Computed values

At the r²SCAN level, Lu2Ge2O5 (P-3m1) (P = 6 GPa) shows an electron effective mass of 0.38 m_e.

According to PBEsol+D3(BJ), Hg4TeSe3 (P-43m) (remark: without LO-TO splitting) has a highest zone-center phonon of 174 cm-1.